DFT results

monoclinic hafnium oxide (P21/c, No. 14), V_O-W_Hf, charge -2, spin 1, on the O site with 3 Hf at a mean 2.08 Å, about C1 symmetry, nucleus: W with 4 O at 2.06 to 2.18 Å and 2 Hf at 2.75 to 2.77 Å, part of the defect and with the most spin by HSE (remark: the ground state is unsure) -> spin density integrated over the atom's Voronoi cell 1.304 electrons, s-orbital spin population in the atom's PAW sphere 0.088 electrons, p contribution to the site's PAW-sphere spin magnetisation 0.004 electrons, integrated d spin density inside the atomic PAW sphere 1.100 electrons, f-projected spin magnetization within the atom's PAW sphere 0.001 electrons
4H-SiC (P63mc), Cl on C's site next to Ti on Si's site, 4H polytype, charge 0, spin 1/2, on the quasi-cubic site of C and the quasi-cubic site of Si, about Cs symmetry, nucleus: Ti with 4 C at 1.96 to 2.39 Å, 1 Cl at 2.41 Å and 1 Si at 2.64 Å, part of the defect and with the most spin by r2SCAN on HSE06 geometries (remark: the ground state is unsure) -> spin density integrated over the atom's Voronoi cell 0.700 electrons